First-principles data

## Ir (Fm-3m), S randomly substituted for Ir, 12.0 for every 100 atomic sites of the perfect crystal
DFT-PBEsol results
remark: many defects may have changed form on relaxing; not fully relaxed
d_min(S–S): 2.87 Å
smallest separation between any sulfur atom and its nearest iridium neighbour: 2.25 Å
d_min(Ir–Ir): 2.59 Å